Simulation summary

When orthorhombic Ca2HFBrCl (I2_12_12_1, orthorhombic) is calculated with optB88-vdW, the energy of mixing ΔE_mix (reference states: Ca2HFBr2 and Ca2HFCl2, both in space group P-4m2) is 10.21 meV/atom, the arithmetic mean of the Voigt and Reuss shear moduli is 20.41 GPa, the Hill-averaged Young's modulus is 51.07 GPa, the ω_max(Γ) of the simulation cell is 994.8 cm^-1 and the Poisson's ratio (Hill) is 0.251.